Calculated properties

Formula & Space group & Functional & Remark & Mean electron mass [m_e] \\
\hline
Sr$_{4}$HgPb$_{2}$ & #166 & r2SCAN meta-GGA & doubtful & 0.40 \\
Ba$_{2}$ZnBiSb & #36 & r2SCAN meta-GGA & doubtful: the gap is so narrow that the bands may be inverted & 0.13 \\